Calculated properties

[r²SCAN+rVV10] Ba2GdInSe5 [Cmc21]: total magnetic moment per atom = 0.0 μB/atom
[r²SCAN] molybdenum nickel germanide (MoNiGe) [No. 62]: ΔHf = -0.2 eV/atom